Computed values

Q: What does rev-vdW-DF2 give for the reaction Ni(Me-amd)2* + H* → Ni(Me-amd)* + HMe-amd* on Al-terminated NiAl(100) (HMe-amd: N,N'-dimethylacetamidine, Me-amd: N,N'-dimethylacetamidinate) (remark: this method missed its lab check; a lower path, on which other bonds change too, may exist; the barrier may be far too high, as the path may not begin at the reactant's lowest pose)?
A: The activation barrier from the separately adsorbed reactants is 1.55 eV.